DFT results

When a C atom (bonded to 3 F and C; C-F 1.34 to 1.37 Å, C-C 1.49 Å) of intact adsorbed hexafluoroacetylacetone (enol) on fully NH-covered TiN(111), with NH on the N sites that continue the bulk lattice (coverage 1.08 per nm²) is calculated with r2SCAN on r2SCAN+rVV10 geometries (remark: an idealized termination; a bond of the surface opens), the ground-state q_Bader(C) is 1.79 e, the final-state Bader charge of C, including the core-hole charge is 0.72 e and the change in adsorbate Bader electron population from the ground state to the core-hole state (overestimates electron transfer) is 0.64.
We ran r2SCAN on r2SCAN+rVV10 geometries on a C atom (in C4H10AlO; bonded to H, O and 2 C) of the adsorbed product of the step O-H* + AlMe2(OiPr) → O-AlMe(OiPr)* + CH4 on (0001)-oriented hexagonal La2O3 with a hydroxylated surface carrying 10.0 OH sites per nm² (coverage 0.83 per nm²) (remark: one of several forms of this termination; the surface is metastable, as it has a lower form; the product may have lower forms; a little less sure, as it converged slowly) and found that its final-state Bader charge of C, including the core-hole charge is -0.54 e and its change in adsorbate Bader electron population from the ground state to the core-hole state (overestimates electron transfer) is 0.11.
When a C atom (bonded to H and 2 C; one of 5 alike) of intact adsorbed aniline on fluorinated (001)-oriented m-HfO2 slab with 7.6 bridge-bonded F atoms per nm² (coverage 0.95 per nm²) is calculated with r2SCAN on r2SCAN+rVV10 geometries (remark: one of several forms of this termination; the surface is metastable, as it has a lower form), the ground-state q_Bader(C) is 0.08 e, the final-state Bader charge of C, including the core-hole charge is -1.22 e, the change in adsorbate Bader electron population from the ground state to the core-hole state (overestimates electron transfer) is 0.09 and the full span of initial-state C 1s XPS shifts within the set of like atoms (highest − lowest) is 0.11 eV.
We ran r2SCAN on r2SCAN+rVV10 geometries on a C atom (in C2H5; bonded to 3 H and C) of reacted C2H6 (split into C2H5 (on Si) and H (on N)) on bare (0001) face of beta-Si3N4 (coverage 0.67 per nm²) (remark: the surface is metastable, as it has a lower form; other products may be lower) and found that its ground-state q_Bader(C) is 0.00 e, its final-state Bader charge of C, including the core-hole charge is -1.10 e and its change in adsorbate Bader electron population from the ground state to the core-hole state (overestimates electron transfer) is 0.15.
We ran r2SCAN on r2SCAN+rVV10 geometries on a C atom (bonded to 3 H and Si; one of 3 alike) of intact adsorbed SiMe3F on bare Mo(110) slab (coverage 0.89 per nm²) (remark: at best metastable, as a reacted form is lower) and found that its ground-state q_Bader(C) is -0.78 e and its full span of initial-state C 1s XPS shifts within the set of like atoms (highest − lowest) is 0.06 eV.
We ran r2SCAN on r2SCAN+rVV10 geometries on a C atom (in C2H6O3P; bonded to 3 H and O; one of 2 alike) of the adsorbed product of the step O-H* + PO(OMe)3 → O-PO(OMe)2* + MeOH on silanol-terminated SiO2 (α-cristobalite, (101) face) with 4.9 single ≡Si–OH sites per nm² (coverage 0.61 per nm²) (remark: the product may have lower forms) and found that its ground-state q_Bader(C) is 0.42 e, its final-state Bader charge of C, including the core-hole charge is -0.59 e, its change in adsorbate Bader electron population from the ground state to the core-hole state (overestimates electron transfer) is 0.07 and its full span of initial-state C 1s XPS shifts within the set of like atoms (highest − lowest) is 0.20 eV.
We ran r2SCAN on r2SCAN+rVV10 geometries on a C atom (in C7H9; bonded to 3 C, and to Ru of the surface) of the adsorbed product of the step Ru(EtCp)2 → Ru(EtCp)* + EtCp* on bare Ru(0001) (coverage 0.99 per nm²) (remark: the product may have lower forms) and found that its ground-state q_Bader(C) is -0.13 e, its final-state Bader charge of C, including the core-hole charge is -1.17 e and its change in adsorbate Bader electron population from the ground state to the core-hole state (overestimates electron transfer) is 0.86.
When a C atom (in C8H20N2Si; bonded to N and 3 C; C-N 1.49 Å, C-C 1.53 Å) of reacted SiH2(NHtBu)2 (split into C8H20N2Si (on Ir) and 2 × H (on Ir)) on bare Ir(111) (coverage 0.63 per nm²) is calculated with r2SCAN on r2SCAN+rVV10 geometries (remark: other products may be lower; a charge-transfer final state, so the main line may lie higher), the final-state Bader charge of C, including the core-hole charge is -0.69 e and the change in adsorbate Bader electron population from the ground state to the core-hole state (overestimates electron transfer) is 0.51.
When a C atom (bonded to 2 C and N) of intact adsorbed aniline on Si0.5Ge0.5(100)(2×1) surface with one chlorine atom bonded to each end of every dimer (coverage 0.82 per nm²) is calculated with r2SCAN on r2SCAN+rVV10 geometries (remark: one random arrangement of the alloy), the ground-state q_Bader(C) is 0.19 e, the final-state Bader charge of C, including the core-hole charge is -0.90 e and the change in adsorbate Bader electron population from the ground state to the core-hole state (overestimates electron transfer) is 0.17.
When a C atom (in C2H5Zn; bonded to 2 H, C and Zn) of the adsorbed product of the step O-H* + ZnEt2 → O-ZnEt* + C2H6 on ZrO2(-111) (monoclinic, hydroxylated, 2.3 terminal OH + 2.3 bridging OH + 2.3 H2O per nm²) (coverage 0.75 per nm²) is calculated with r2SCAN on r2SCAN+rVV10 geometries (remark: the product may have lower forms), the ground-state q_Bader(C) is -0.27 e, the final-state Bader charge of C, including the core-hole charge is -1.12 e and the change in adsorbate Bader electron population from the ground state to the core-hole state (overestimates electron transfer) is 0.19.
We ran r2SCAN on r2SCAN+rVV10 geometries on a C atom (in C5O5W; bonded to O and W; one of 3 alike) of the adsorbed product of the step W(CO)6 → W(CO)5* + CO* on bare Cu(111) slab (coverage 1.14 per nm²) (remark: the product may have lower forms) and found that its ground-state q_Bader(C) is 0.81 e, its final-state Bader charge of C, including the core-hole charge is 0.17 e and its change in adsorbate Bader electron population from the ground state to the core-hole state (overestimates electron transfer) is 0.89.
We ran r2SCAN on r2SCAN+rVV10 geometries on a C atom (bonded to H and 2 C; C-C 1.38 to 1.41 Å) of intact adsorbed Pt(MeCp)Me3 on clean GaN(10-10) slab (coverage 1.01 per nm²) (remark: partly dissociated, with a bond stretched by over 18%; at best metastable, as a reacted form is lower) and found that its ground-state q_Bader(C) is -0.08 e, its final-state Bader charge of C, including the core-hole charge is -1.25 e and its change in adsorbate Bader electron population from the ground state to the core-hole state (overestimates electron transfer) is 0.24.
When a C atom (in CH3; bonded to 3 H, and to 3 W of the surface) of the adsorbed product of the step NMe2* → NMe* + CH3* (earlier: NMe2 is adsorbed alone) on bare W(110) slab (coverage 0.88 per nm²) is calculated with r2SCAN on r2SCAN+rVV10 geometries (remark: the product may have lower forms), the ground-state q_Bader(C) is -0.58 e, the final-state Bader charge of C, including the core-hole charge is -1.29 e and the change in adsorbate Bader electron population from the ground state to the core-hole state (overestimates electron transfer) is 0.62.
We ran r2SCAN on r2SCAN+rVV10 geometries on a C atom (in CH2; bonded to 2 H, and to 2 Al of the surface) of the adsorbed product of the step Me* → CH2* + H* (earlier: Me is adsorbed alone) on bare Al(111) (coverage 0.91 per nm²) (remark: the product may have lower forms) and found that its ground-state q_Bader(C) is -1.45 e, its final-state Bader charge of C, including the core-hole charge is -1.70 e and its change in adsorbate Bader electron population from the ground state to the core-hole state (overestimates electron transfer) is 0.49.
When a C atom (in CH3S; bonded to 3 H and S) of reacted MeSH (split into CH3S (on Rh) and H (on Rh)) on bare Rh(111) (coverage 1.01 per nm²) is calculated with r2SCAN on r2SCAN+rVV10 geometries (remark: other products may be lower), the ground-state q_Bader(C) is -0.13 e, the final-state Bader charge of C, including the core-hole charge is -1.10 e and the change in adsorbate Bader electron population from the ground state to the core-hole state (overestimates electron transfer) is 0.70.
When a C atom (bonded to O and Co; one of 2 alike) of intact adsorbed CoCp(CO)2 on TiO2(101) (anatase, clean surface) (coverage 0.86 per nm²) is calculated with r2SCAN on r2SCAN+rVV10 geometries (remark: less sure, as electrons probably drifted into a level that the hole pulls down), the final-state Bader charge of C, including the core-hole charge is 0.42 e and the change in adsorbate Bader electron population from the ground state to the core-hole state (overestimates electron transfer) is 0.08.
We ran r2SCAN on a single C atom inserted into amorphous MoN (in one cell, at the highest saddle of the easiest endless path, with nearby atoms N 1.95, N 1.97, Mo 2.01, Mo 2.10, Mo 2.15 Å away) (remark: a learned potential made the glass) and found that its Bader charge QB of carbon is -0.57 e, its C partial volume (approx.) is 5.0 Å³ and its maximum host-atom displacement (N atom) is 0.36 Å.
When a surface C atom (bonded to 3 C, and to Si of the adsorbate; 0.1 Å above the adsorbate-free surface's top heavy atom) beside the adsorbed product of the step C-H* + SiMe3(NMe2) → C-SiMe3* + HNMe2 on H-terminated diamond(111) surface, one H atom per outermost C atom (coverage 1.14 per nm²) is calculated with r2SCAN on r2SCAN+rVV10 geometries (remark: the product may have lower forms), the ground-state q_Bader(C) is -0.60 e and the final-state Bader charge of C, including the core-hole charge is -1.22 e.
When a C atom (bonded to 2 H, C and S) of intact adsorbed EtSH on bare Pt(111) (coverage 0.94 per nm²) is calculated with r2SCAN on r2SCAN+rVV10 geometries, the ground-state q_Bader(C) is -0.11 e, the final-state Bader charge of C, including the core-hole charge is -1.08 e and the change in adsorbate Bader electron population from the ground state to the core-hole state (overestimates electron transfer) is 0.55.
We ran r2SCAN on an extra C atom in amorphous W64B20N16 (in one cell, at the most stable site, with nearby atoms W 2.12, W 2.12, W 2.13, W 2.13, W 2.21, W 2.21 Å away) (remark: a learned potential made the glass) and found that its Bader charge QB of carbon is -1.62 e, its C partial volume (approx.) is 4.3 Å³ and its maximum host-atom displacement (B atom) is 0.38 Å.
We ran r2SCAN on r2SCAN+rVV10 geometries on a C atom (in C2H6N; bonded to 3 H and N; one of 2 alike) of reacted Ta(NMe2)5 (split into C8H24N4Ta (on Ni and Si) and C2H6N (on Ni and Si)) on clean NiSi(010) surface (indexed in Pnma with b as the shortest axis) (coverage 0.44 per nm²) (remark: the thin slab distorts; the surface is metastable, as it has a lower form; other products may be lower) and found that its ground-state q_Bader(C) is 0.35 e, its final-state Bader charge of C, including the core-hole charge is -0.77 e, its change in adsorbate Bader electron population from the ground state to the core-hole state (overestimates electron transfer) is 0.46 and its full span of initial-state C 1s XPS shifts within the set of like atoms (highest − lowest) is 0.05 eV.
When a C atom (in C4H10AlO; bonded to 3 H and Al) of reacted AlMe2(OiPr) (split into C4H10AlO (on Cu and O) and CH3 (on O)) on bare Cu2O(111) (coverage 0.81 per nm²) is calculated with r2SCAN on r2SCAN+rVV10 geometries (remark: another termination may be more stable; the surface is metastable, as it has a lower form; includes a rearrangement of the slab; other products may be lower), the ground-state q_Bader(C) is -0.70 e, the final-state Bader charge of C, including the core-hole charge is -1.38 e and the change in adsorbate Bader electron population from the ground state to the core-hole state (overestimates electron transfer) is 0.11.
We ran r2SCAN on r2SCAN+rVV10 geometries on a C atom (in C5H7CuO2; bonded to O and 2 C; one of 2 alike) of the adsorbed product of the step Si-H* + Cu(acac)2 → Si-Cu(acac)* + Hacac on Si(100)-(2×1):H with H–Si–Si–H dimers (coverage 0.85 per nm²) (remark: the product may have lower forms) and found that its ground-state q_Bader(C) is 0.77 e.
We ran r2SCAN on r2SCAN+rVV10 geometries on a C atom (bonded to 3 H and C) of intact adsorbed acetic acid on AlN(0001), with three F for every four top Al atoms (coverage 1.00 per nm²) (remark: the slab has an unscreened polarization field; a bond of the surface opens) and found that its ground-state q_Bader(C) is 0.04 e, its final-state Bader charge of C, including the core-hole charge is -1.11 e and its change in adsorbate Bader electron population from the ground state to the core-hole state (overestimates electron transfer) is 0.13.
When a C atom (in C3H9O3Sn; bonded to 3 H and O; one of 3 alike) of the adsorbed product of the step O-H* + Sn(OMe)4 → O-Sn(OMe)3* + MeOH on ZnO(0001) (wurtzite, hydroxylated, 5.6 bridging OH/nm²) (coverage 0.92 per nm²) is calculated with r2SCAN on r2SCAN+rVV10 geometries (remark: the slab has an unscreened polarization field; the product may have lower forms), the ground-state q_Bader(C) is 0.61 e, the final-state Bader charge of C, including the core-hole charge is -0.55 e, the change in adsorbate Bader electron population from the ground state to the core-hole state (overestimates electron transfer) is 0.15 and the full span of initial-state C 1s XPS shifts within the set of like atoms (highest − lowest) is 0.44 eV.
When a surface C atom (bonded to H and 3 Si; level with the adsorbate-free surface's top heavy atom) beside reacted EtOH (split into C2H5O (on Si) and H (on C)) on bare 4H-SiC(11-20) (coverage 0.93 per nm²) is calculated with r2SCAN on r2SCAN+rVV10 geometries (remark: other products may be lower), the ground-state q_Bader(C) is -2.15 e and the final-state Bader charge of C, including the core-hole charge is -2.07 e.
We ran r2SCAN on r2SCAN+rVV10 geometries on a C atom (in C4H10AlO2; bonded to H, O and 2 C) of the adsorbed product of the step O-AlMe(OiPr)* + H2O2 → O-Al(OMe)(OiPr)* + H2O (earlier: AlMe2(OiPr) monomer binds at O-H and loses Me as CH4) on hydroxylated (0001) surface of α-Al2O3 with a bridging OH density of 15.3 nm⁻² (coverage 0.73 per nm²) (remark: the product may have lower forms) and found that its ground-state q_Bader(C) is 0.60 e, its final-state Bader charge of C, including the core-hole charge is -0.54 e and its change in adsorbate Bader electron population from the ground state to the core-hole state (overestimates electron transfer) is 0.09.
When a C atom (bonded to H, 2 C and Ni; one of 2 alike) of intact adsorbed NiCp2 on clean RuAl(110) slab (coverage 1.00 per nm²) is calculated with r2SCAN on r2SCAN+rVV10 geometries (remark: partly dissociated, with a bond stretched by over 18%), the ground-state q_Bader(C) is -0.14 e.
When a C atom (in CH3; bonded to 3 H, and to In of the surface) of the adsorbed product of the step InMe3 → InMe2* + Me* on clean InAs(110) slab (coverage 0.64 per nm²) is calculated with r2SCAN on r2SCAN+rVV10 geometries (remark: the product may have lower forms), the ground-state q_Bader(C) is -0.42 e, the final-state Bader charge of C, including the core-hole charge is -1.20 e and the change in adsorbate Bader electron population from the ground state to the core-hole state (overestimates electron transfer) is 0.42.
When a C atom (bonded to 6 Ta at 2.18 to 2.24 Å; 3.1 Å from the defect's centre; 2.2 Å into the electrode from the electrode's outer plane) at a C vacancy (4.4 Å into the electrode from the electrode's outer plane) in a stack of TaC(001)/m-HfO2(001)/TaC(001) stack is calculated with r2SCAN (remark: one small model of the interface; the stack has a lower, rebuilt form), the q_Bader(C) in the ground state is -2.09 e.
We ran r2SCAN on r2SCAN+rVV10 geometries on a C atom (bonded to 2 C and N) of intact adsorbed aniline on bare In0.5Ga0.5As(110) (coverage 0.69 per nm²) (remark: the alloy is an ordered stand-in) and found that its ground-state q_Bader(C) is 0.28 e.
When a C atom (bonded to 3 H and C; one of 4 alike) of intact adsorbed Hf(NEtMe)4 on amorphous InGaZnO4 with 6.9 OH per nm² (coverage 0.43 per nm²) is calculated with r2SCAN on r2SCAN+rVV10 geometries (remark: one small patch, and a learned potential made the glass; the surface is metastable, as it has a lower form; at best metastable, as a reacted form is lower), the ground-state q_Bader(C) is 0.02 e, the final-state Bader charge of C, including the core-hole charge is -1.08 e, the change in adsorbate Bader electron population from the ground state to the core-hole state (overestimates electron transfer) is 0.11 and the full span of initial-state C 1s XPS shifts within the set of like atoms (highest − lowest) is 0.25 eV.